Computed values

According to hybrid DFT (HSE06), the In<sub>3</sub>NAsSb(0 1 0) surface [#8] (t<sub>film</sub> = 8.2 Å) has a calculated band gap of 1.19 eV.

According to DFT (r2SCAN), a Lu<sub>Ti</sub> center in TiS<sub>3</sub> [#11] (site fraction 1/8) (remark: doubtful: it includes the strain energy of another functional's geometry) has a substitution energy of -0.27 eV.

At the DFT (r2SCAN) level, a Ga<sub>Si</sub> center (site 1 of 4) in TiSi<sub>4</sub>TaC<sub>6</sub> [#156] (site fraction 1/16) shows a density of states within about 0.4 eV of the Fermi level of 0.161 states/eV per atom.

At the r2SCAN+D3(BJ)-ATM level, the VAlF<sub>5</sub>(0 0 1) surface [#71] (t<sub>film</sub> = 11.3 Å) shows a largest spin moment on one atom of 2.412 μB.

At the DFT (r2SCAN) level, Fr2NiH4 [I4/mmm] shows an electron effective mass of 0.51 electron masses.

According to evGW@r2SCAN, Se substituting for Ga in hexagonal YGaO3 [P63cm] (1 in 6) has a calculated widest gap near the Fermi level of 2.567 eV and a calculated gap between filled and empty levels of 2.567 eV.

According to PET-OMAD-S (machine-learned potential), SrPd<sub>2</sub>Al [#194] has a shear modulus (Hill average) of 26.86 GPa, a Young's modulus (Hill average) of 69.76 GPa, an elastic constant C11 of 123.6 GPa, an elastic constant C12 of 58.70 GPa, an elastic constant C13 of 30.61 GPa and an elastic constant C33 of 68.18 GPa.

At the DFT (PBEsol) level, the (11-20) surface of AlGaN2 [P3m1] (4.7 Å film) shows an electron affinity of 3.91 eV.

According to hybrid DFT (HSE06), HfO<sub>2</sub> [#31] (remark: doubtful: two programs disagree under PBEsol) has a lattice constant c of 3.766 Å and a mean distance to the nearest neighbour of 2.065 Å.

At the PET-OMat-S (machine-learned potential) level, a Fe<sub>Co</sub> center in Sc<sub>2</sub>Ru<sub>3</sub>Co [#166] (site fraction 1/4) shows a substitution energy of 0.13 eV.

At the hybrid DFT (HSE06) level, the BaGdO<sub>3</sub>(10-10) surface [#167] (t<sub>film</sub> = 7.1 Å) shows a magnetic moment of 1.20 μB per atom.

At the hybrid DFT (HSE06) level, the SrCaGe(1 1 0) surface [#216] (t<sub>film</sub> = 10.4 Å) shows an ionization energy of 3.24 eV.

According to DFT (PBEsol), a (001) film of CsBH4 (about 14 Å thick (on the ordered crystal's own axes), with F for the outermost H) has an electron affinity of 1.40 eV.

According to optB88-vdW, a neutral V<sub>Ba</sub> center in Ba<sub>2</sub>Ag<sub>6</sub>As<sub>5</sub> [#139] (supercell of 26 atoms) has a density of states within about 0.4 eV of the Fermi level of 0.299 states/eV per atom.

At the DFT (PBEsol) level, a P<sub>S</sub> center (site 7 of 9) in ordered Hf<sub>0.6</sub>Zr<sub>0.4</sub>S<sub>1.8</sub>Se<sub>0.2</sub> [#156] (site fraction 1/27) (remark: doubtful: it includes the strain energy of another functional's geometry) shows a substitution energy of 2.71 eV.

According to hybrid DFT (HSE06), Pb8Se3Te4S [Pm] has a calculated band gap of 0.94 eV.

At the PET-OMat-S+D3(BJ) (machine-learned potential) level, ZrPtSSe<sub>3</sub> [#8] (remark: without LO-TO splitting) shows a highest zone-center phonon of 377 cm⁻¹.

At the DFT (r2SCAN) level, a neutral V<sub>Te</sub> center (site 2 of 2) in ordered Ba<sub>0.5</sub>Sr<sub>0.5</sub>Te [#160] (supercell of 28 atoms) (remark: doubtful: the moment doesn't fit the electron count, so bands are partly filled on this k-mesh) shows a calculated widest gap near the Fermi level of 1.480 eV and a calculated gap between filled and empty levels of 0.000 eV.

According to DFT (PBEsol), the YZn<sub>2</sub>Ga<sub>2</sub>(1 0 0) surface [#139] (t<sub>film</sub> = 8.1 Å) has a work function of 4.19 eV.

At the HISS level, the (010) surface of α-Rb2Te [Pnma] (5.5 Å film) shows an ionization energy of 3.08 eV. In experiments on Rb2Te (phase not stated), the ionisation energy is 3.7 eV (photoemission threshold).

At the TM level, PdF<sub>5</sub> [#15] shows a density of states within about 0.4 eV of the Fermi level of 0.885 states/eV per atom.

According to r2SCAN+SOC, a neutral Ga<sub>Sn</sub> center (site 2 of 2) in Pd<sub>9</sub>GaSn<sub>2</sub> [#107] (supercell of 24 atoms) has a density of states within about 0.4 eV of the Fermi level of 0.334 states/eV per atom.

At the SevenNet-0 (machine-learned potential) level, a S<sub>O</sub> center in ilmenite-type LiNbO<sub>3</sub> (site fraction 1/24) shows a substitution energy of 2.92 eV.

At the DFT (r2SCAN) level, a Zn<sub>Au</sub> center (site 2 of 3) in ordered LaAu<sub>2</sub>Ga<sub>1.5</sub>Al<sub>0.5</sub> [#21] (site fraction 1/12) shows a lattice constant a of 6.277 Å, a lattice constant b of 6.279 Å, a lattice constant c of 10.51 Å, a mean distance from the doped site to its 4 nearest neighbours of 2.596 Å and a change in volume per atom of -0.490 %.